We ran DFT (r2SCAN) on WPd [P4/nmm] and found that its formation enthalpy is 0.2 eV/atom.

We ran DFT (LDA) on Pb$_4$SO$_7$ [R3] (remark: doubtful: it includes the strain energy of another functional's geometry) and found that its formation enthalpy is -1.0 eV/atom. Measurements on Pb4SO7 (phase not stated) find a formation enthalpy of -388.8 kcal/mol (298 K).